1. isolated Mg adatom at the B-type step (triangular microfacet) on Cu(111): transition-state theory on RPBE with r2SCAN+rVV10's prefactor (remark: the same calculation in r2SCAN+rVV10 missed its lab check on barriers; only a scale, as the barrier is under 3 kT) terrace hopping rate per path at 25 °C 9e+11 s⁻¹, terrace hopping rate per path at 100 °C 1e+12 s⁻¹, terrace hopping rate per path at 250 °C 1.3e+12 s⁻¹, terrace hopping rate per path at 400 °C 1.4e+12 s⁻¹